Computed values

1. amorphous Al2O3 with 7.2 OH per nm², surface Al atom (bonded to 5 O, and to S of the adsorbate; 2.0 Å below the adsorbate-free surface's top heavy atom) beside intact adsorbed HexSH, coverage 0.45 per nm²: PBEsol ΔSCF on r2SCAN+rVV10 geometries (remark: its lab check passed, but had no case like this; one small patch, and a learned potential made the glass; the surface is metastable, as it has a lower form; its calibration, in a metal, may not carry over) Al 2p3/2 BE (vs. E_vac of the adsorbate-free surface, one-point calibration to experiment) 79.46 eV
2. clean AlN(10-10) slab, Al atom (in C4H10Al; bonded to 2 C, and to 2 N of the surface) of reacted AlEt3 (split into C4H10Al (on Al and N) and C2H5 (on Al)), surface coverage 1.08 nm⁻²: PBEsol ΔSCF on r2SCAN+rVV10 geometries (remark: its lab check passed, but had no case like this; its calibration, in a metal, may not carry over; other products may be lower) Al 2p3/2 BE (vs. E_vac of the adsorbate-free surface, one-point calibration to experiment) 78.36 eV
3. bare Al(111) surface, surface Al atom (bonded to 11 Al, and to Zn of the adsorbate; 2.3 Å below the adsorbate-free surface's top heavy atom; one of 2 alike) beside the adsorbed product of the step ZnEt* → Zn* + Et* (earlier: ZnEt2 dissociates at its bond to Et), surface coverage 0.91 nm⁻²: RPBE ΔSCF on r2SCAN+rVV10 geometries (remark: its lab check passed, but had no case like this; the product may have lower forms) Al 2p3/2 core-level binding energy relative to E_F (calibrated against one experimental peak) 72.68 eV, binding energy offset of the aluminum 2p3/2 photoemission peak from the substrate's own peak 0.04 eV
4. α-cristobalite SiO2(101) with 4.9 F per nm², Al atom (bonded to O and 2 C, and to O of the surface) of intact adsorbed AlMe2(OiPr), coverage 0.61 per nm²: r2SCAN ΔSCF on r2SCAN+rVV10 geometries (remark: its lab check passed, but had no case like this; its calibration, in a metal, may not carry over) Al 2p3/2 BE (vs. E_vac of the adsorbate-free surface, one-point calibration to experiment) 80.00 eV